## tetragonal ordered Hf0.25Zr0.5Ti0.25 (space group I-4m2)
r2SCAN results
bulk modulus: 92 GPa